Simulation summary

1. zinc oxide (000-1) contacted by Ag3In: r²SCAN γ_int 0.84 J/m2
2. arsenic substituted for germanium or silicon at the interface of Si0.5Ge0.5 grown on Si(110), sheet concentration of 1.19×10¹⁴ atoms/cm²: r²SCAN (remark: the alloy is an ordered stand-in) energy with respect to the main interfacial site when replacing Si in the silicon interior -0.01 eV, ΔE vs. main interface site (Si site, atomic layer 5 of Si) 0.00 eV, E_rel (substitutional, Si atomic layer 3, main interface site = 0) 0.01 eV, energy difference ΔE (substitutional site in the 2nd Si atomic plane minus main interfacial site) 0.00 eV, energy on the substitutional site in the first atomic layer of Si relative to the main interface site 0.02 eV, energy change on moving the impurity from the main interface site to the Ge site in the bulk of Si0.5Ge0.5 0.02 eV
3. Pm-3m LuMg (110) deposited on Pm-3m YbIn (110): r2SCAN+rVV10 work of separation (WoS) 2.25 J/m2, shortest film–substrate distance 3.15 Å, work function of LuMg minus that of YbIn 0.22 eV
4. a-SiO2/mostly crystalline HfO2 interface with a 75/25 Mg/Ca mixed-oxide layer: r²SCAN (remark: a learned potential made the glass) gate threshold voltage shift -0.391 V, added thickness 1.641 Å, formation energy per cation from the crystalline oxide -0.111 eV
5. silica with a PtTa metal gate: r2SCAN with HSE06 band edges (remark: a learned potential made the glass; doubtful) Schottky barrier Φ_p 4.941 eV
6. Pnma rubidium tetrachlorozincate (001) deposited on F-43m SiGe (110): r2SCAN+rVV10 work of separation (WoS) 0.33 J/m2, shortest film–substrate distance 2.32 Å, interface dipole potential step ΔV -1.35 eV
7. P-4m2 Si3Ge(112) [diamond structure (110)] on F-43m VFeSb(110): r2SCAN+rVV10 with HSE06 band edges valence band offset E_v(Si3Ge) − E_v(VFeSb) -0.12 eV, conduction band offset E_c(Si3Ge) − E_c(VFeSb) -0.74 eV
8. Re on ZnTe(001): r2SCAN with HSE06 band edges (remark: this method failed a lab check: a barrier's change between two contacts on one III–V crystal; this method failed a lab check: a barrier's change between two nitrides or other such compounds on Si or Ge) Schottky barrier Φ_n 1.66 eV, Schottky barrier Φ_p 0.30 eV
9. zirconia with a crystalline Ta3HfC4 metal gate, with 4.5 interfacial O atoms per nm²: r2SCAN with HSE06 band edges (remark: a learned potential made the glass; doubtful) Schottky barrier Φ_p 4.076 eV
10. amorphous Hf0.9Sc0.1O1.95 on AlGaAs2: r2SCAN with hybrid band edges (remark: a learned potential made the glass; this method failed its lab check) CBO (Hf0.9Sc0.1O1.95 relative to AlGaAs2) 1.305 eV, VBO (barrier for holes) 3.021 eV
11. niobium (110) deposited on BaO-terminated barium zirconate (001): r2SCAN+rVV10 interlayer distance at the interface 2.50 Å
12. Cmcm vanadium monoboride (010) deposited on P4/nmm BaHfN2 (001): r2SCAN+rVV10 shortest film–substrate distance 1.97 Å, interface dipole potential step ΔV 3.94 eV
13. magnesium sulfide/Zn0.8125Cd0.1875S0.5625Te0.4375 interface, strained to GaAs (001): HSE06+SOC conduction band offset E_c(Zn0.8125Cd0.1875S0.5625Te0.4375) − E_c(MgS) -0.450 eV, valence band offset E_v(MgS) − E_v(Zn0.8125Cd0.1875S0.5625Te0.4375) -2.264 eV, computed band gap E_g of MgS 4.534 eV, computed band gap E_g of Zn0.8125Cd0.1875S0.5625Te0.4375 1.820 eV
14. Pmc21 AlInN2(110) [wurtzite (10-10)] on P4/nmm BiOI(001): r2SCAN+rVV10 with HSE06 band edges valence band offset E_v(AlInN2) − E_v(BiOI) 1.22 eV
15. β-In0.5Al0.5GaO3/β-AlGaO3 interface, strained to β-Ga2O3 (001): a dielectric-dependent hybrid+SOC conduction band offset E_c(β-AlGaO3) − E_c(β-In0.5Al0.5GaO3) 0.924 eV, computed band gap E_g of β-In0.5Al0.5GaO3 4.815 eV, computed band gap E_g of β-AlGaO3 6.044 eV
16. I4/mmm Mn3Ga(001) on P4/mmm CoPt(001): r2SCAN+rVV10 work of separation (WoS) 5.27 J/m2, shortest film–substrate distance 2.69 Å, work function of Mn3Ga minus that of CoPt -0.94 eV
17. bilayer SiAs: r2SCAN+rVV10 reversible work of separation per unit interface area 0.253 J/m2, interlayer sliding stiffness 18.1 GPa/nm, spacing between the closest atomic planes of the two layers 2.296 Å
18. monolayer ZrSSe stacked on monolayer tungsten diselenide: r2SCAN+rVV10 areal binding energy 15.67 meV/Å², van der Waals gap 3.447 Å, potential step due to the interface dipole 0.117 eV
19. F-43m gallium nitride (100) on Pmc21 ScAlN2 (010) [wurtzite (10-10)]: r2SCAN+rVV10 with HSE06 band edges valence band offset E_v(GaN) − E_v(ScAlN2) 0.75 eV, conduction band offset E_c(GaN) − E_c(ScAlN2) -0.45 eV
20. La0.8Ta0.2O1.7 gate dielectric on 4H-SiC: dielectric-dependent PBE0 (remark: a learned potential made the glass) computed band gap of the dielectric 5.485 eV
21. F-43m AlAs(110) on P-4m2 AlGaAs2(112) [zincblende (110)], fit 4: r2SCAN+rVV10 with dielectric-dependent hybrid r2SCAN band edges (remark: this method missed its lab check) valence band offset E_v(AlAs) − E_v(AlGaAs2) -0.33 eV, conduction band offset E_c(AlAs) − E_c(AlGaAs2) 0.06 eV
22. 3C-SiC (001) contacted by Er2Pt: r²SCAN γ_int 1.56 J/m2
23. GaAs/Ge(001) heterointerface: r²SCAN valence band offset E_v(GaAs) − E_v(Ge) -0.75 eV, conduction band offset E_c(GaAs) − E_c(Ge) -0.16 eV
24. Zr on 4H-SiC(0001): r2SCAN with HSE06 band edges (remark: this method failed its lab check) Schottky barrier Φ_n 1.03 eV, Schottky barrier Φ_p 2.10 eV